Computed values

* Cs2K2TiO4 [I-42m]: at 1064 nm, r²SCAN carried to HSE06's gap by Miller's rule largest d for like polarisations at 1064 nm 0.08 pm/V, powder's d at 1064 nm 0.06 pm/V, phase-matched d²/n³ at 1064 nm 0.001 pm²/V², phase-matched effective d at 1064 nm in the best direction 0.06 pm/V
* Pb$_{2}$ZrTiO$_{6}$ [P4mm]: at 1064 nm, r²SCAN carried to HSE06's gap by Miller's rule largest d for like polarisations at 1064 nm 12.23 pm/V, powder's d at 1064 nm 10.40 pm/V, phase-matched d²/n³ at 1064 nm 0.00 pm²/V², phase-matched effective d at 1064 nm in the best direction 0.00 pm/V